DFT results

CeHf2MoO8 [Cmmm] was studied in r2SCAN+U, where its average Bader charge of Ce equals 2.43 e, its average Bader charge of Hf equals 2.73 e, its average Bader charge of Mo equals 2.42 e and its average Bader charge of O equals -1.29 e. Within r2SCAN+rVV10, C12H16N2O4Se [C2] is found to have an average Bader charge of C of 0.02 e, an average Bader charge of H of 0.24 e, an average Bader charge of O of -1.15 e, an average Bader charge of N of -1.22 e and an average Bader charge of Se of 2.95 e. Within r2SCAN, Eu3Pd4As4 [Pmmm] is found to have an average Bader charge of Eu of 1.44 e, an average Bader charge of Pd of -0.46 e and an average Bader charge of As of -0.62 e. C8H7BrO2Ru [P-1] was studied in r2SCAN+rVV10, where its average Bader charge of Ru equals 0.89 e, its average Bader charge of H equals 0.09 e, its average Bader charge of C equals 0.18 e, its average Bader charge of O equals -1.20 e and its average Bader charge of Br equals -0.53 e. Within r2SCAN, TaMoC [P3m1] is found to have an average Bader charge of Ta of 1.22 e, an average Bader charge of Mo of 0.53 e and an average Bader charge of C of -1.75 e. Within r2SCAN, Sc8CSe3S4 [R-3m] is found to have an average Bader charge of Sc of 1.64 e, an average Bader charge of C of -2.38 e, an average Bader charge of Se of -1.45 e and an average Bader charge of S of -1.60 e. Within r2SCAN, Na3UNp2S6 [C2/m] is found to have an average Bader charge of Na of 0.87 e, an average Bader charge of U of 1.94 e, an average Bader charge of Np of 1.85 e and an average Bader charge of S of -1.38 e. Within r2SCAN+U+rVV10, K2AgNiBr6 [I4/m] is found to have an average Bader charge of K of 0.87 e, an average Bader charge of Ag of 0.65 e, an average Bader charge of Ni of 0.99 e and an average Bader charge of Br of -0.56 e. LuO(IO3) [Pca2_1] was studied in r2SCAN+rVV10, where its average Bader charge of Lu equals 2.23 e, its average Bader charge of I equals 2.73 e and its average Bader charge of O equals -1.24 e. MgPt15Zn4 [P4/mmm] was studied in r2SCAN, where its average Bader charge of Mg equals 1.66 e, its average Bader charge of Pt equals -0.33 e and its average Bader charge of Zn equals 0.81 e. Within r2SCAN, Ba4AlIr2O10 [Cmc2_1] is found to have an average Bader charge of Ba of 1.60 e, an average Bader charge of Al of 2.57 e, an average Bader charge of Ir of 1.74 e and an average Bader charge of O of -1.25 e. PbCd(SeO3)2 [R-3] was studied in r2SCAN, where its average Bader charge of Pb equals 1.55 e, its average Bader charge of Cd equals 1.36 e, its average Bader charge of Se equals 1.98 e and its average Bader charge of O equals -1.15 e. Sr4PdAu2 [Cm] was studied in r2SCAN, where its average Bader charge of Sr equals 1.23 e, its average Bader charge of Pd equals -1.71 e and its average Bader charge of Au equals -1.60 e. Sc4NiPd3 [P4/mmm] was studied in r2SCAN, where its average Bader charge of Sc equals 1.57 e, its average Bader charge of Ni equals -1.54 e and its average Bader charge of Pd equals -1.58 e. Within r2SCAN, Ag3Au3Zn2 [Cmcm] is found to have an average Bader charge of Ag of 0.11 e, an average Bader charge of Au of -0.47 e and an average Bader charge of Zn of 0.53 e. MgAl2TeSe3 [P1] was studied in r2SCAN+rVV10, where its average Bader charge of Mg equals 1.64 e, its average Bader charge of Al equals 2.18 e, its average Bader charge of Te equals -1.40 e and its average Bader charge of Se equals -1.53 e. MoFe3 [P4/mmm] was studied in r2SCAN, where its average Bader charge of Mo equals 0.22 e and its average Bader charge of Fe equals -0.07 e. Sc4Rh5Al [P4/mmm] was studied in r2SCAN, where its average Bader charge of Sc equals 1.57 e, its average Bader charge of Rh equals -1.61 e and its average Bader charge of Al equals 1.77 e. Within r2SCAN+rVV10, C12H12Br2CdN2 [C2/c] is found to have an average Bader charge of N of -1.33 e, an average Bader charge of H of 0.06 e, an average Bader charge of Cd of 1.15 e, an average Bader charge of C of 0.17 e and an average Bader charge of Br of -0.63 e. Within r2SCAN, YScAgAu [F-43m] is found to have an average Bader charge of Y of 1.70 e, an average Bader charge of Sc of 1.57 e, an average Bader charge of Ag of -1.29 e and an average Bader charge of Au of -1.98 e. Within r2SCAN, BaIrB [Cmce] is found to have an average Bader charge of Ba of 1.26 e, an average Bader charge of Ir of -1.16 e and an average Bader charge of B of -0.10 e. Cs2Mg2Te3 [C2/m] was studied in r2SCAN+rVV10, where its average Bader charge of Cs equals 0.77 e, its average Bader charge of Mg equals 1.61 e and its average Bader charge of Te equals -1.59 e. Within r2SCAN, RbAg2PO4 [I-42m] is found to have an average Bader charge of Rb of 0.84 e, an average Bader charge of Ag of 0.66 e, an average Bader charge of P of 3.84 e and an average Bader charge of O of -1.50 e. MnRu5Ga6 [Immm] was studied in r2SCAN, where its average Bader charge of Mn equals 0.60 e, its average Bader charge of Ru equals -0.68 e and its average Bader charge of Ga equals 0.46 e.